Computed values

Co5PtAl6 (Cmmm, No. 65) was studied in SCAN+rVV10, where its total magnetic moment per atom equals 0.22 μ_B/atom.

Co2AgCu2 (R-3m) was studied in r²SCAN, where its total magnetic moment per atom equals 0.72 μ_B/atom.

Rh2Co3 (Fmmm, No. 69) (5 GPa) was studied in r²SCAN, where its total magnetic moment per atom equals 1.43 μ_B/atom.

Co5In2Ni (R3m, No. 160) ((10-10) in-plane biaxial strain of +2%, no out-of-plane cell relaxation) was studied in r²SCAN, where its total magnetic moment per atom equals 1.24 μ_B/atom.

Within r²SCAN, ZrMn2 Laves phase (FM state) is found to have a total magnetic moment per atom of 1.29 μ_B/atom.

Within r²SCAN, Mn2Co2Al7 (C2/m, No. 12) (+2% (001) biaxial strain) is found to have a total magnetic moment per atom of 0.61 μ_B/atom.

ordered ZrVS3.5Se0.5 (Cm, No. 8) (lattice fixed to that of Zr2Sn2S7Se) was studied in EV93, where its total magnetic moment per atom equals 0.17 μ_B/atom.

Within LDA, MoCoPt2 (P4/mmm, No. 123) is found to have a total magnetic moment per atom of 0.16 μ_B/atom.

Mg2Ru3O8 (C2/m, No. 12) was studied in OFR2, where its total magnetic moment per atom equals 0.12 μ_B/atom.

IrMn7 (Fm-3m, No. 225) ([001] axis strained uniaxially by +1%) was studied in PBEsol (remark: doubtful), where its total magnetic moment per atom equals 0.00 μ_B/atom.

ZnPt4Ni2Pd2 (Imm2, No. 44) was studied in r2SCAN+rVV10, where its total magnetic moment per atom equals 0.32 μ_B/atom.

VSnO4 (I41md) (spins parallel) was studied in r²SCAN, where its total magnetic moment per atom equals 0.17 μ_B/atom.

PtCoGeSi (P4mm, No. 99) (lattice fixed to that of PtTiGeSi) was studied in rSCAN, where its total magnetic moment per atom equals 0.20 μ_B/atom.

Within r²SCAN, MnPtNiGa (F-43m, No. 216) (12 GPa) is found to have a total magnetic moment per atom of 1.11 μ_B/atom.

VPd5Si (P4/mmm) was studied in PBEsol, where its total magnetic moment per atom equals 0.19 μ_B/atom.

Within HSE06, Mn4Pt4Ni (I4/mmm) (remark: not the ground state) is found to have a total magnetic moment per atom of 2.02 μ_B/atom.